Calculated properties

At the r²SCAN-D4//PBE0-D3(BJ) level, the gas-phase reaction Ge(nPr)Cl3 → GeHCl3 + propene (remark: not checked against measurements) shows a ΔrH(298 K) of 134.5 kJ mol⁻¹. According to r²SCAN-D4//PBE0-D3(BJ), the gas-phase reaction Si3H8 + HF → SiH(SiH3)2F + H2 has a ΔrH(298 K) of -100.4 kJ mol⁻¹. At the CCSD(T)//PBE0-D3(BJ) level, the gas-phase reaction HfH4 + HF → HfH3F + H2 shows a ΔrH(298 K) of -253.3 kJ mol⁻¹. According to CCSD(T)//PBE0-D3(BJ), the gas-phase reaction SiCl3OC(CH3)(CHC(CH3)(O)) → CH3CCC(CH3)O + SiCl3OH (remark: not checked against measurements) has a heat of reaction, ΔH, at 298 K of 124.3 kJ mol⁻¹. At the r²SCAN-D4//PBE0-D3(BJ) level, the gas-phase reaction GaCl2(NHEt) → GaHCl2 + HN=CHMe (remark: not checked against measurements) shows a ΔrH(298 K) of 126.1 kJ mol⁻¹. According to ωB97M(2)//PBE0-D3(BJ), the gas-phase reaction TiF3 → TiF2 + F has a heat of reaction, ΔH, at 298 K of 616.6 kJ mol⁻¹. At the PBE0-D3(BJ)//ωB97X-D3(BJ) level, the gas-phase reaction CoCp(CO) + SiH3NHSiH3 → CoH(N(SiH3)2)Cp(CO) (second reactant: a molecular model of an imide bridge; surface modeled: silicon nitride) (remark: not checked against measurements) shows a reaction enthalpy ΔH_r (298 K) of 33.3 kJ mol⁻¹. According to ωB97M-V//PBE0-D3(BJ), the gas-phase reaction BiH2(OSiMe3) → BiH + SiMe3(OH) (remark: not checked against measurements; spin-orbit coupling is treated only roughly) has a ΔrH(298 K) of 7.9 kJ mol⁻¹, a Gibbs free energy of reaction at 298 K and 1 bar of -33 kJ mol⁻¹, a Gibbs free energy of reaction at 500 K and 1 bar of -63 kJ mol⁻¹ and a Gibbs free energy of reaction at 700 K and 1 bar of -92 kJ mol⁻¹. At the r²SCAN-D4//ωB97X-D3(BJ) level, the gas-phase reaction CoCp(CO)2 + SiH(NH2)3 → CoH(CO)2 + Si(NH2)3(cyclo[CHCHCHCHCH]) (second reactant: a molecular model of a hydride on nitride; surface modeled: silicon nitride) (remark: not checked against measurements) shows a reaction enthalpy ΔH_r (298 K) of 232.7 kJ mol⁻¹. At the PW6B95-D3(BJ)//ωB97X-D3(BJ) level, the gas-phase reaction Al(CH3)3 + SiF(OSiH3)3 → Al(CH3)2F + Si(CH3)(OSiH3)3 (second reactant: a molecular model of a fluoride; surface modeled: silica) (remark: not checked against measurements) shows a reaction enthalpy ΔH_r (298 K) of -55.6 kJ mol⁻¹. At the ωB97M(2)//PBE0-D3(BJ) level, the gas-phase reaction InMe2(NEt2) → InHMe2 + EtN=CHMe (remark: not checked against measurements) shows a ΔrH(298 K) of 94.0 kJ mol⁻¹. At the PBE0-D3(BJ) level, the gas-phase reaction CH2CHOH → C2H2 + H2O (remark: not checked against measurements) shows a heat of reaction, ΔH, at 298 K of 147.1 kJ mol⁻¹ and a Δ_rS(298 K, 1 bar) of 133 J/(mol K). At the PW6B95-D3(BJ)//ωB97X-D3(BJ) level, the gas-phase reaction HCl + SiH(NH2)3 → H2 + SiCl(NH2)3 (second reactant: a molecular model of a hydride on nitride; surface modeled: silicon nitride) (remark: not checked against measurements) shows a reaction enthalpy ΔH_r (298 K) of -105.2 kJ mol⁻¹. At the ωB97M-V//ωB97X-D3(BJ) level, the gas-phase reaction Si(OCH3)3(CH2CH2CH3) + Si(OH)3(Si(OH)3) → Si(OCH3)2(Si(OH)3)(CH2CH2CH3) + Si(OH)3(OCH3) (second reactant: a molecular model of an oxygen vacancy, which is an Si-Si bond; surface modeled: silica) (remark: not checked against measurements) shows a reaction enthalpy ΔH_r (298 K) of -1.3 kJ mol⁻¹, a reaction Gibbs free energy (T = 100 °C, p = 1 bar) of -1.8 kJ mol⁻¹, a reaction Gibbs free energy (T = 200 °C, p = 1 bar) of -2.0 kJ mol⁻¹, a reaction Gibbs free energy (T = 300 °C, p = 1 bar) of -2.1 kJ mol⁻¹ and a reaction Gibbs free energy (T = 400 °C, p = 1 bar) of -2.4 kJ mol⁻¹. At the PBE0-D3(BJ) level, the gas-phase reaction Mo(OtBu)5 → Mo(OH)(OtBu)4 + Me2C=CH2 (remark: not checked against measurements) shows a ΔrH(298 K) of 57.2 kJ mol⁻¹ and an entropy change of the reaction at 298 K and 1 bar of 199 J/(mol K). According to ωB97M-V//PBE0-D3(BJ) in PySCF, the gas-phase reaction Pd(acac)2 + NH3 → Pd(NH2)(acac) + Hacac (acac: acetylacetonato) (remark: not checked against measurements) has a ΔrH(298 K) of 166.0 kJ mol⁻¹.